First-principles data

r2SCAN run on Al-doped α-Ga2O3 (R-3c) with 6.25% of the Ga sites substituted (2.6×10²¹ cm⁻³), periodic array of neutral dopants, at the undoped r2SCAN lattice, site symmetry 3 (remark: not checked against measurements) finished: average distance from Al to its nearest neighbors = 1.935 angstrom, smallest first-neighbour distance around aluminum = 1.882 angstrom, largest first-shell Al–neighbor separation = 1.989 angstrom, Al displacement from the substitutional site = 0.06 angstrom, average distance from the original host atom to its nearest neighbors before substitution = 1.999 angstrom